Simulation summary

Calculations on NiNbB$_{2}$ [Pnma, No. 62] (element: Ni) with r2SCAN, harmonic yield a root-mean-square displacement of Ni along one axis at 298 K by r2SCAN of 0.055 Å.

With HSE, we obtain for TlBaInF6 [F-43m] a volume of 17 Å³ per atom.

With GGA-PBEsol, we obtain for TiScN$_{2}$ [R$\bar{3}$m, No. 166] a resistivity at 300 K of a square wire 8 nm wide of 26.9 μΩ cm.

With r²SCAN, we obtain for Pd2Te [Fm-3m] a width of the hyperbolic range of photon energy of 0.00 eV, a chroma C* of 24, a lightness L* of 60, a redness a* of 23, a yellowness b* of -1 and a least plasma energy over polarisations of 6.18 eV.

With r2SCAN+rVV10, we obtain for Zr$_{2}$PN [P6$_{3}$/mmc, No. 194] a magnetic moment of 0.0 μB per atom.

Calculations on Na2ZnSiSe4 [I-42m] with r²SCAN yield an electron effective mass of 0.43 electron masses.

With r2SCAN+rVV10, we obtain for Ag$_{3}$Pt$_{2}$ [P6$_{3}$/mmc, No. 194] a volume of 16 Å³ per atom.

With r2SCAN+rVV10, we obtain for hexagonal delafossite CuYO$_{2}$ a field gradient Vzz at Cu of -9.01 10²¹ V/m², an asymmetry η of the gradient at Cu of 0.00, a quadrupole resonance frequency of ⁶³Cu of 23.98 MHz and a quadrupole coupling of ⁶³Cu of 47.95 MHz.

Calculations on PtBaGe [P2$_{1}$3, No. 198] with r²SCAN yield a share of sunlight that a flat surface absorbs of 53 %, a plasmonic quality −ε1/ε2 at 633 nm of 0.00, a reflectance at 633 nm of 41 % and a transmittance of daylight through a film 10 nm thick of 31 %.

Calculations on MoSnO$_{4}$ [I4$_{1}$/a, No. 88] with r²SCAN yield a density-of-states mass of the electrons of 4.66 mₑ, an electron mass in the lightest direction of 0.66 mₑ, an electron mass in the heaviest direction of 23.05 mₑ, an electrons' distance to the next band at their edge of 0.62 eV, a density-of-states mass of the holes of 3.05 mₑ and a hole mass in the lightest direction of 0.79 mₑ.

Calculations on BiPbZr$_{6}$ [Pm$\bar{3}$, No. 200] with GGA-PBEsol yield a formation energy of -0.3 eV per atom.

With r²SCAN, we obtain for BaTe$_{2}$O$_{5}$ [P2/c, No. 13] a magnetic moment of 0.0 μB per atom.

Calculations on TmAg2AsS4 [P1] with HSE (remark: 4f levels left out) yield a computed least direct gap of 1.66 eV.

With optB86b-vdW, we obtain for r-BN [R3m] a density of 2.32 g/cm³. Experimentally, it has a density of 2.25 g/cm³ (rhombohedral).

Calculations on TiO(SeO4) [Pnma] with r²SCAN yield a computed band gap of 2.7 eV.

Calculations on NiSiAs [Pbca, No. 61] with r²SCAN yield a density of 6.12 g/cm³, a cohesive energy of 4.30 eV/atom and a states at Fermi level of 0.107 per eV per atom.